Computed values

| Crystal | Case | Functional | Remark | Result |
|---|---|---|---|---|
| amorphous multicomponent oxide with In, Ga and Zn cations in a mole ratio of 2:1:1 | O atom (neighbours Ga at 1.94 Å (which has 5 O), Zn at 2.04 Å (4 O), Zn at 2.13 Å (4 O), In at 2.16 Å (4 O); 2.65 Å from the defect) at an O vacancy (charge 0; the missing O was bonded to 3 In and 1 Zn; nearest metals In at 1.8 Å, In at 2.0 Å, Zn at 2.1 Å, In at 2.6 Å and Ga at 3.3 Å) | r2SCAN | such values missed their lab check; a learned potential made the glass | quadrupole coupling C_Q of ¹⁷O 2.34 MHz; field-gradient asymmetry η 0.43 |
| amorphous In-Ga-Zn oxide (In:Ga:Zn = 1:2:1) | O atom (bonded to 3 Ga and 1 Zn; 3.22 Å from the defect) at interstitial H (charge -1; as a hydroxyl; nearest metals Ga at 2.5 Å, Ga at 2.6 Å, Ga at 2.6 Å, Ga at 2.6 Å and In at 2.6 Å) | LAK on r2SCAN geometries | such values missed their lab check; a learned potential made the glass; metals trap two of the electrons, and in HSE06 such forms are almost never as stable as charge +1 | quadrupole coupling C_Q of ¹⁷O 2.53 MHz |
| amorphous InGaZnO4 | O atom (bonded to 2 In and 2 Zn; 3.80 Å from the defect) at an O vacancy holding one H (charge -1; as H on metal; the missing O was bonded to 3 In and 1 Zn; nearest metals Zn at 1.6 Å, In at 2.0 Å, In at 2.3 Å, In at 2.5 Å and Ga at 3.6 Å) | r2SCAN | such values missed their lab check; a learned potential made the glass; metals trap two of the electrons, and in HSE06 such forms are almost never as stable as charge +1 | quadrupole coupling C_Q of ¹⁷O -1.37 MHz; field-gradient asymmetry η 0.60 |
| Ga2O3 with an amorphous structure | O atom (bonded to 3 Ga; 2.53 Å from the defect) at an O vacancy holding one H (charge -1; as H on metal; the missing O was bonded to 3 Ga; nearest metals Ga at 1.8 Å, Ga at 1.9 Å, Ga at 2.4 Å, Ga at 3.3 Å and Ga at 3.6 Å) | LAK on r2SCAN geometries | such values missed their lab check; a learned potential made the glass; metals trap two of the electrons, and in HSE06 such forms are almost never as stable as charge +1 | quadrupole coupling C_Q of ¹⁷O 6.22 MHz |
| amorphous multicomponent oxide with In, Ga and Zn cations in a mole ratio of 4:2:3 | O atom (bonded to 1 In, 1 Ga and 1 Zn; 3.54 Å from the defect) at an O vacancy holding one H (charge +1; as H on metal; the missing O was bonded to 1 In, 1 Ga and 1 Zn; nearest metals Ga at 2.0 Å, Zn at 2.0 Å, In at 2.2 Å, In at 3.2 Å and In at 3.3 Å) | LAK on r2SCAN geometries | such values missed their lab check; a learned potential made the glass; includes a lasting rearrangement of the glass | quadrupole coupling C_Q of ¹⁷O 4.87 MHz |
| amorphous multicomponent oxide with In, Ga and Zn cations in a mole ratio of 4:1:1 | O atom (bonded to 1 In, 1 Ga and 2 Zn at 1.93 to 2.13 Å), sample 4, generated by quenching, no defect introduced | r2SCAN | such values missed their lab check; a learned potential made the glass | quadrupole coupling C_Q of ¹⁷O 2.32 MHz; field-gradient asymmetry η 0.41 |
| In2O3 with an amorphous structure | O atom (bonded to 3 In at 2.04 to 2.18 Å), sample 1, generated by quenching, no defect introduced | HSE06 on r2SCAN geometries | such values missed their lab check; a learned potential made the glass | quadrupole coupling C_Q of ¹⁷O 3.70 MHz |
| amorphous multicomponent oxide with In, Ga and Zn cations in a mole ratio of 3:1:1 | O atom (bonded to 2 In and 2 Zn; to 2 In and 1 Zn without the defect; 2.79 Å from the defect) at interstitial H (charge -1; as H on metal; nearest metals Zn at 1.7 Å, In at 1.9 Å, Zn at 2.3 Å, In at 2.7 Å and In at 3.3 Å) | LAK on r2SCAN geometries | such values missed their lab check; a learned potential made the glass; usually not the lowest form at this charge; includes a lasting rearrangement of the glass | quadrupole coupling C_Q of ¹⁷O 2.61 MHz |